DFT results

With r2SCAN+rVV10, we obtain for the band of the antisymmetric Si-Cl stretch of Cl bonded to Si (one mode per cell) at the reacting site after the step SiH2Cl2(g) → SiHCl2* + H* (at two bonded surface atoms (bare Si and bare Si)) on H/Si(110) (H-capped everywhere but the reacting site) (1.3 nm² cell) (remark: the product may have lower forms) an average length of the stretching bonds of 2.057 angstrom and a Cartesian IFC between the bonded atoms in the bond direction of 14.3 eV/Å². Calculations on the band of the Al-O stretch of OH bonded to two Al (3 modes per cell) at the reacting site after the step O-H* + Hf(MeCp)2Me(OMe) → O-Hf(MeCp)2(OMe)* + CH4 on surface-hydroxylated α-Al₂O₃(0001) with bridge-bonded OH at an areal density of 15.3 nm⁻² (1.4 nm² cell) with r2SCAN+rVV10 (remark: the product may have lower forms) yield an average length of the stretching bonds of 1.791 angstrom, a Cartesian IFC between the bonded atoms in the bond direction of 12.5 eV/Å² and a relative contribution of the named vibration to the band of 33 %. With DFT (PBEsol), we obtain for the band of the symmetric C-H stretch of CH3 bonded to Si (3 modes per cell) at the reacting site after the step N-H* + SiMe3Cl → N-SiMe3* + HCl on β-Si₃N₄(0001) functionalized with NH₂ at 6.0/nm² and NH at 6.0/nm² (1.5 nm² cell) (remark: the product may have lower forms) an average length of the stretching bonds of 1.104 angstrom. With r2SCAN+rVV10, we obtain for the band of the O-H stretch of hydrogen-bonded OH bonded to Si (one mode per cell) at the reacting site after the step Hf-O-H* + ZrCl4 → Hf-O-ZrCl3* + HCl (earlier: HfCl4 binds at O-H and loses Cl as HCl, then H2O replaces the grafted group's Cl with OH, releasing HCl (three times)) on α-cristobalite SiO₂(101) with a single-silanol density of 4.9 nm⁻² (1.6 nm² cell) (remark: the product may have lower forms) an average length of the stretching bonds of 0.974 angstrom, a Cartesian IFC between the bonded atoms in the bond direction of 43.6 eV/Å² and a length of the H···O hydrogen bond of 1.88 angstrom.